| Formula | Space group | System | Functional | Remark | Result |
|---|---|---|---|---|---|
| InGa₃N₃Sb | P3m1, no. 156 | - | DFT-LDA | - | calculated band gap Eg 0.0 eV |
| 21R-SiC | - | +1.6% biaxial strain in the (0001) plane, other dimensions held | Tersoff (force field) | - | E_strained − E_unstrained 9.713 meV atom⁻¹; average in-plane stress (σxx + σyy)/2 (tensile > 0) 9.066 GPa |
| SnSiC2 | P63mc | -1.5% uniaxial strain along [0001], other dimensions held | B3LYP | - | calculated minimum direct band gap 3.694 eV |
| MgZnSi₂N₄ | Pc, no. 7 | at 5 GPa | DFT (PBEsol) | - | mh* (harmonic average over directions) 1.117 mₑ |
| LiMn₃Ni₄O₁₂ | Im-3, no. 204 | - | DFT (r2SCAN) | - | magnetization M 0.7 μB/atom |
| Bi₂Zn | I4/mmm, no. 139 | - | r2SCAN+rVV10 | doubtful | Fermi velocity averaged over the Fermi surface 11.59 10⁵ m/s |
| MgZnSn2O6 | Pm | - | vdW-DF | doubtful | mh* (harmonic average over directions) 0.918 mₑ |
| Sr₂MgB₂O₆ | C2/m, no. 12 | -0.75% biaxial strain in the (010) plane | DFT (PBE) | - | d_max from O to its first coordination shell 1.398 Å; ε⊥ (normal to the (010) plane) 0.334 % |